- Al5Ga2P7 (#160): HSE06 calculated direct band gap 2.917 eV
- Fe2PtNi5 (Cmmm), +0.5% biaxial strain in the (001) plane: WC N(E) within ~0.2 eV of EF 0.730 states/eV per atom, spin polarisation near the Fermi level -58.03 %, max. atomic spin moment ms 2.900 μB
- CuPTe3 (P42/mnm), -2.25% biaxial strain in the (001) plane, other dimensions held: r2SCAN N(E) within ~0.4 eV of EF 0.424 states/eV per atom, strain energy 9.272 meV atom⁻¹, average in-plane stress (σxx + σyy)/2 (tensile > 0) -2.479 GPa
- Mo2S2SeTe, nanosheet, +1.6% in-plane biaxial strain: r2SCAN calculated direct band gap 1.310 eV
- GaNi2BiO6 (#146): HSEsol max. atomic spin moment ms 1.679 μB
- Pd3Sc2Y (#123): AM05 (remark: doubtful: it includes the strain energy of another functional's geometry) E_form -0.9 eV/atom
- CuInS2 (#166): revTPSS (remark: doubtful) directionally averaged hole effective mass (harmonic mean) 0.767 m_0; vs expt.: CuInS2 (roquesite, I-42d): hole mass 1.3 m_e (Hall effect)
- cubic SnBaO3: PBEsol (remark: doubtful) directionally averaged hole effective mass (harmonic mean) 0.971 m_0
- SnSrS3 (#63): PET-MAD-S 1.6 (machine-learned potential) bulk modulus B0 63 GPa
- Ga2ScY3Se6 (#8), (100) plane strained biaxially by -0.8%: HSE06 calculated band-gap energy 0.0 eV
- InCd2NaS4 (#121): PET-MAD-S 1.6+D3(BJ) (machine-learned potential) G_VRH 11.12 GPa, Hill Young's modulus EH 31.07 GPa, elastic modulus C11 64.19 GPa, elastic modulus C12 46.90 GPa, elastic modulus C13 47.18 GPa, elastic modulus C33 50.63 GPa
- AlCr2Ta2C3 (#194), (0001) plane strained biaxially by -1%: MGGAC net spin moment 0.4 μ_B/atom